Calculated properties

Ca/Hf co-substituted AlN in the layered hexagonal phase, kept flat, with cation-site fractions of 16.7% and 16.7%, respectively, ε$_{xx}$ = ε$_{yy}$ = -2% referred to the wurtzite phase's (0001) plane, one SQS realization, Al$_{32}$Ca$_{8}$Hf$_{8}$N$_{48}$; PBEsol (remark: not checked against measurements); ΔE relative to the wurtzite film 396.0 meV per formula unit
adsorbate-free Si$_{0.5}$Ge$_{0.5}$(100)-p(2×2) (buckled dimers), etch step (*Ge)(*GeCl)(*Si)SiCl → (*Ge)(*Si)SiCl2 + *Ge (Cl moving from its neighbour; once the site has reacted with 1 Cl2), lateral cell size: 1.22 nm²; r2SCAN+rVV10 (remark: its k-points omit Γ, so the gap may be too wide; one random arrangement of the alloy); vacuum-referenced highest occupied eigenvalue of the slab prior to the step -5.67 eV; pre-reaction lowest unoccupied energy level of the slab with respect to vacuum -5.00 eV
initially adsorbate-free Mo(100) slab with Cl added at an areal density of 5.1 nm⁻², recoil ejection of Cl from the surface, individual trajectory of chlorine recoiling perpendicularly outward from the very top of the slab, initial kinetic energy 4.962 eV, 2 Cl–Mo bonds to the surface, 0 K, 0.79 nm² cell; r2SCAN molecular dynamics; normal kinetic energy of the Cl atom at 10.16 fs 4.20 eV; normal kinetic energy of the Cl atom at 22.25 fs 3.00 eV; normal kinetic energy of the Cl atom at 36.76 fs 2.03 eV; normal kinetic energy of the Cl atom at 51.25 fs 1.46 eV; normal kinetic energy of the Cl atom at 71.91 fs 1.04 eV
amorphous InGaZnO4 of low density (5.53 g/cm³), O atom (neighbours Ga at 1.86 Å (which has 4 O), Zn at 1.86 Å (4 O), Ga at 1.90 Å (4 O)), defect-free, quenched sample 6, 1 eV broadening, energy scale calibrated to ZnO's measured peak; r2SCAN with half a core hole (remark: not checked against measurements; a learned potential made the glass); X-ray absorption cross-section σ at O K-edge peak 1 of 3 0.79 Mb; absolute height of the 2nd of 3 peaks in the oxygen K-edge absorption spectrum 1.36 Mb; peak absorption cross section σ$_{peak}$ at the oxygen K edge (3rd peak out of 3) 0.46 Mb
amorphous In-Ga-Zn-O (In:Ga:Zn = 1:2:1), O atom (bonded to 1 In, 1 Ga and 1 Zn at 1.88 to 2.15 Å), non-defective cell, melt-quench realization 7; r2SCAN with semicore states (remark: such values missed their lab check; a learned potential made the glass; the sign means little, as η is near 1); electric quadrupole coupling constant C_Q of the O-17 nucleus 3.91 MHz
amorphous In-Ga-Zn-O (In:Ga:Zn = 3:1:1), Zn atom (bonded to 4 O; 3.97 Å from the defect) at interstitial H (charge -1; as H on metal; nearest metals In at 1.7 Å, Ga at 2.4 Å, Ga at 2.9 Å, In at 2.9 Å and In at 3.2 Å); r²SCAN (remark: not checked against measurements; a learned potential made the glass; usually not the lowest form at this charge; without the cell's charged background, about 0.2 eV higher per unit of positive charge; with the core hole its sign may differ); initial-state Zn 1s binding energy relative to the average for zinc in the defect-free film -0.05 eV; ΔE$_{B}$(Zn 1s, initial state) with respect to the same site in the defect-free cell -0.12 eV
MoF$_{6}$ + CH$_{3}$C(O)OH → Mo(CH$_{3}$C(O)O)F$_{5}$ + HF (protonolysis, gas phase); CCSD(T)//ωB97X-D3(BJ) (remark: the same calculation in ωB97M-V missed its lab check on transition metals' reaction enthalpies); enthalpy of reaction at 298 K 16.3 kJ mol⁻¹
β-Si$_{3}$N$_{4}$(0001) (NH$_{2}$: 6.0 nm⁻², NH: 6.0 nm⁻²), band of the antisymmetric N-H stretch of weakly hydrogen-bonded NH2 bonded to Hf and Si (one mode per cell) at the reacting site before the step N-H* + N-HfCl3* → (N)2HfCl2* + HCl (earlier: HfCl4 binds at N-H and loses Cl as HCl), slab model with a cell area of 1.5 nm²; PBEsol (remark: such values missed their lab check in r2SCAN+rVV10); harmonic frequency ω 3452 1/cm